Computed values

PBEsol run on Fe6Ge4Li (R-3m), (0001) biaxial strain, ε = -1.5% (remark: doubtful) finished: strain energy E_s = 7.136 meV atom⁻¹
PET-OMat-S (machine-learned potential) run on Ti3CN2 (P21/m), -2% biaxial strain in the (001) plane finished: strain energy E_s = 13.57 meV atom⁻¹, half-trace of the in-plane stress tensor (compression negative) = -11.40 GPa